Calculated properties

NaSi₂Y (Amm2, orthorhombic) | r²SCAN | magnetic moment per atom: 0.00 Bohr magnetons per atom
NaPtGe3 (I4mm) | r²SCAN | mean atomic volume: 19.9 Å3/atom
As₂Mn₂Zn (P4₂/nmc, tetragonal) | r²SCAN | conduction-band density of states effective mass: 4.19 m_e | smallest principal value of the conduction-band effective mass tensor: 1.07 m_e | maximum directional electron effective mass: 1.54 m_e | energy separation to the next conduction band at the CBM: 0.57 eV | hole DOS mass: 2.72 m_e | lowest hole effective mass in any crystal direction: 0.93 m_e
Y2GeBr2 (R-3m) | r2SCAN+D4 | mass density: 4.68 g/cm^3 | decomposition energy (negative if stable): -79 meV atom⁻¹